| Crystal | Space group | System | Theory | Remark | Result |
|---|---|---|---|---|---|
| monoclinic ordered GaTe0.125Se0.625S0.25 | Pm, No. 6 | neutral sulfur vacancy (site 2 of 2), 32-atom simulation cell, with respect to the elemental phases | r2SCAN+D3(BJ) | - | defect formation energy 3.56 eV |
| RbScS2 | - | (11-20) film, about 10 Å thick | TASK | - | ionization energy 4.25 eV |
| orthorhombic MnB4 (manganese tetraboride) | Pnnm, No. 58 | (010)-oriented surface, film 8.0 angstroms in thickness | mBEEF | - | density of states within about 0.2 eV of the Fermi level 0.240 states/eV per atom; spin polarisation near the Fermi level -23.95 %; largest spin moment on one atom 1.774 μB |
| W2SSe2Te | P3m1 | neutral W vacancy (next to 3 Se and 3 Te), 24-atom cell, from the pure elements | SevenNet-0+D3(BJ) (machine-learned potential) | - | defect formation energy 1.67 eV |
| orthorhombic Nb5V3Pd | Imm2, No. 44 | - | GGA-PBEsol | - | volume 15.7 Å³/atom |
| trigonal Ni2AgCuAl6 | P3m1, No. 156 | - | HSE06 hybrid DFT | doubtful: it includes the strain energy of another functional's geometry | energy of formation -0.38 eV/atom |
| monoclinic Sr2Ru2As2N | C2/m, No. 12 | germanium substitutional on arsenic, sublattice concentration 1/8 | HSE06 hybrid DFT | - | density of states within about 0.4 eV of the Fermi level 0.390 states/eV per atom |
| tetragonal V5Al3 | I-4m2, No. 119 | - | GGA-PBEsol | - | density of states within about 0.2 eV of the Fermi level 0.719 states/eV per atom; shear modulus (Hill average) 58.21 GPa; Young's modulus (Hill average) 156.0 GPa; elastic constant C11 188.3 GPa; elastic constant C12 168.9 GPa; elastic constant C13 129.0 GPa |